{"formula": "cyclo-CCHCH(O)CHCH_ads at the Rh(100) surface", "xc": "rev-vdW-DF2", "shortest bond from adsorbate O to surface Rh [Å]": 2.10, "shortest bond from adsorbate C to surface Rh [Å]": 2.05, "O-C bond length within the adsorbate [Å]": 1.46, "longest C-C bond length within the adsorbate [Å]": 1.54}